formula; case; theory; remark; result
m-ZrO2; C–La complex (C_O–La_Zr), charge state 0, 4-fold coordinated O site, C1 symmetry; HSE06 at r²SCAN's lattice; -; C–O bond length at the defect 1.382 Å
bare Ta(110); C atom (bonded to O and 2 C, and to 2 Ta of the surface) of intact adsorbed acetylacetone (enol), coverage 0.81 per nm²; r²SCAN+rVV10; -; "C–O bond length 1.47 Å; length of the shortest carbon–carbon bond 1.48 Å; longest C–C bond length 1.51 Å; minimum adsorbate–substrate bond length d(C–Ta) 2.30 Å; longest C–Ta bond length to the surface 2.55 Å; height above the topmost non-hydrogen atom of the adsorbate-free surface 1.9 Å"
uncovered (111) face of aluminum; "C atom (in CO; bonded to O, and to Al of the surface) of the adsorbed product of the step CCTBA → CO* + C11H10Co2O5* (CCTBA dissociates at its Co-C bond), at a coverage of 0.91/nm²"; r²SCAN+rVV10; the product may have lower forms; "C–O bond length 1.14 Å; d(C–Al_surf) 2.01 Å; height above the topmost non-hydrogen atom of the adsorbate-free surface 2.0 Å"
uncovered (110) face of tungsten; "C atom (bonded to O and Ru, and to 3 W of the surface; one of 2 alike) of intact adsorbed tricarbonyl(1,3-cyclohexadiene)ruthenium, at a coverage of 0.88/nm²"; r²SCAN+rVV10; partly dissociated, with a bond stretched by over 18%; "C–O bond length 1.33 Å; C–Ru bond length 2.03 Å; minimum adsorbate–substrate bond length d(C–W) 2.12 Å; longest C–W bond length to the surface 2.34 Å; height above the topmost non-hydrogen atom of the adsorbate-free surface 1.6 Å"